{"compound": "thiogallate-type CdAl2S4", "system": "at 2 GPa", "method": "GGA-PBEsol", "lowest ω_opt(Γ) (< 0 if imaginary) [cm⁻¹]": 87.94, "orientationally averaged electronic relative permittivity ε_r,∞": 5.474, "direction-averaged n(0)": 2.340, "optical anisotropy Δn (n_e − n_o)": -0.027}
{"compound": "Ti2GaAl", "space_group": "Cmmm", "system": "+1.5% uniaxial strain along [010]", "method": "PET-OMat-S (machine-learned potential)", "lowest ω_opt(Γ) (< 0 if imaginary) [cm⁻¹]": 123.3}
{"compound": "Bi2Te3", "space_group": "#166", "system": "+1.6% biaxial strain in the (0001) plane", "method": "PBE+D3(BJ)", "lowest ω_opt(Γ) (< 0 if imaginary) [cm⁻¹]": 41.96}
{"compound": "WZ GaAs", "method": "MACE-MPA-0 (machine-learned potential)", "lowest ω_opt(Γ) (< 0 if imaginary) [cm⁻¹]": 64.29}
{"compound": "SiGe", "space_group": "Pmma", "method": "AM05", "lowest ω_opt(Γ) (< 0 if imaginary) [cm⁻¹]": 95.69}
{"compound": "AlSn", "space_group": "#187", "system": "-4.5% uniaxial strain along [0001]", "method": "PET-OMAD-S (machine-learned potential)", "lowest ω_opt(Γ) (< 0 if imaginary) [cm⁻¹]": 99.52}
{"compound": "InGaSe2", "space_group": "R3m", "method": "PBE+D3(BJ)", "lowest ω_opt(Γ) (< 0 if imaginary) [cm⁻¹]": 46.31}
{"compound": "Co2RuSi6", "space_group": "#164", "method": "PET-OMat-S (machine-learned potential)", "lowest ω_opt(Γ) (< 0 if imaginary) [cm⁻¹]": 104.0}
{"compound": "half-Heusler LuNiSb", "space_group": "#216", "system": "+3.6% biaxial strain in the (111) plane, other dimensions held", "method": "MACE-MPA-0 (machine-learned potential)", "lowest ω_opt(Γ) (< 0 if imaginary) [cm⁻¹]": 132.5}
{"compound": "CaBaHf2O6", "space_group": "P4/mmm", "method": "GGA-PBE", "lowest ω_opt(Γ) (< 0 if imaginary) [cm⁻¹]": -125.5, "orientationally averaged electronic relative permittivity ε_r,∞": 4.534, "direction-averaged n(0)": 2.129, "optical anisotropy Δn (n_e − n_o)": 0.000}
{"compound": "Al3Nb3N8", "space_group": "#6", "method": "PET-OMat-S+D3(BJ) (machine-learned potential)", "lowest ω_opt(Γ) (< 0 if imaginary) [cm⁻¹]": 85.74}
{"compound": "TiGa", "space_group": "#129", "method": "GGA-PBEsol", "lowest ω_opt(Γ) (< 0 if imaginary) [cm⁻¹]": 26.48}
{"compound": "Ba2TiPbO6", "space_group": "Amm2", "method": "SevenNet-l3i5 (machine-learned potential)", "lowest ω_opt(Γ) (< 0 if imaginary) [cm⁻¹]": 72.28}
{"compound": "wurtzite InAs", "space_group": "P63mc", "system": "-4.5% biaxial strain in the (0001) plane", "method": "revPBE", "lowest ω_opt(Γ) (< 0 if imaginary) [cm⁻¹]": 37.88}
{"compound": "Co5Ru3Si2Ge2", "space_group": "#25", "method": "PET-OMat-S (machine-learned potential)", "lowest ω_opt(Γ) (< 0 if imaginary) [cm⁻¹]": -119.5}
{"compound": "low quartz (SiO2)", "system": "+3% biaxial strain in the (0001) plane", "measured": "unstrained SiO2 (quartz (amethyst), P3121): size of the birefringence 0.009 (single crystal); unstrained SiO2 (quartz, P3121): refractive index 1.5442 (at 589 nm, 293 K); unstrained SiO2 (α-quartz, P3121): electronic permittivity 2.4", "method": "GGA-PBE", "lowest ω_opt(Γ) (< 0 if imaginary) [cm⁻¹]": 33.70, "orientationally averaged electronic relative permittivity ε_r,∞": 2.356, "direction-averaged n(0)": 1.535, "optical anisotropy Δn (n_e − n_o)": -0.003}
{"compound": "Nb2C", "space_group": "P-3m1", "system": "+0.5% biaxial strain in the (0001) plane", "method": "GGA-PBEsol", "lowest ω_opt(Γ) (< 0 if imaginary) [cm⁻¹]": 154.1}
{"compound": "SbNb2BiO10", "space_group": "#6", "method": "PET-OMAD-S (machine-learned potential)", "lowest ω_opt(Γ) (< 0 if imaginary) [cm⁻¹]": -64.65}
{"compound": "NbSSe", "system": "free-standing 2D crystal, +3% biaxial strain in its plane", "method": "GGA-PBE", "lowest ω_opt(Γ) (< 0 if imaginary) [cm⁻¹]": 137.1}
{"compound": "In2AlAs3", "space_group": "#44", "method": "PET-OMat-S (machine-learned potential)", "lowest ω_opt(Γ) (< 0 if imaginary) [cm⁻¹]": 54.57}
{"compound": "Co2Ni2SiGe", "space_group": "#156", "method": "PET-OMat-S (machine-learned potential)", "lowest ω_opt(Γ) (< 0 if imaginary) [cm⁻¹]": 107.7}
{"compound": "CuO", "system": "free-standing 2D crystal", "method": "GGA-PBEsol", "lowest ω_opt(Γ) (< 0 if imaginary) [cm⁻¹]": 111.5}
{"compound": "Mg2TiO4", "space_group": "#227", "system": "on the lattice of Mg2SiO4", "measured": "unstrained Mg2TiO4 (cubic, Fd-3m): refractive index 1.959 (at 589 nm)", "method": "r²SCAN", "lowest ω_opt(Γ) (< 0 if imaginary) [cm⁻¹]": 218.9, "orientationally averaged electronic relative permittivity ε_r,∞": 3.570, "direction-averaged n(0)": 1.889, "optical anisotropy Δn (n_e − n_o)": 0.000}
{"compound": "AlNbO4", "space_group": "#115", "method": "r²SCAN", "lowest ω_opt(Γ) (< 0 if imaginary) [cm⁻¹]": 13.57}
{"compound": "Li5NCl2", "space_group": "#166", "method": "r²SCAN", "lowest ω_opt(Γ) (< 0 if imaginary) [cm⁻¹]": 104.5, "orientationally averaged electronic relative permittivity ε_r,∞": 3.384, "direction-averaged n(0)": 1.840, "optical anisotropy Δn (n_e − n_o)": -0.021}
{"compound": "ordered Sc0.5Al0.5N", "space_group": "#156", "method": "GGA-PBE", "lowest ω_opt(Γ) (< 0 if imaginary) [cm⁻¹]": 201.9, "orientationally averaged electronic relative permittivity ε_r,∞": 5.877}
{"compound": "VZr7N8", "space_group": "#164", "method": "SevenNet-0 (machine-learned potential)", "lowest ω_opt(Γ) (< 0 if imaginary) [cm⁻¹]": 66.05}
{"compound": "RhRuAl2", "space_group": "#123", "method": "GGA-PBE", "lowest ω_opt(Γ) (< 0 if imaginary) [cm⁻¹]": 149.1}
{"compound": "LaIr3Si2", "space_group": "#191", "method": "r²SCAN", "lowest ω_opt(Γ) (< 0 if imaginary) [cm⁻¹]": 68.76}
{"compound": "CaZnCl4", "space_group": "#10", "method": "PBE+D3(BJ)", "lowest ω_opt(Γ) (< 0 if imaginary) [cm⁻¹]": 55.26, "orientationally averaged electronic relative permittivity ε_r,∞": 3.173, "direction-averaged n(0)": 1.781}
{"compound": "SrPbTi2O6", "space_group": "Pmm2", "method": "MACE-MPA-0 (machine-learned potential)", "lowest ω_opt(Γ) (< 0 if imaginary) [cm⁻¹]": 70.26}
{"compound": "ordered InP0.5Sb0.5", "space_group": "#115", "system": "on the lattice of In2PAs", "method": "MACE-MPA-0+D3(BJ) (machine-learned potential)", "lowest ω_opt(Γ) (< 0 if imaginary) [cm⁻¹]": 30.12}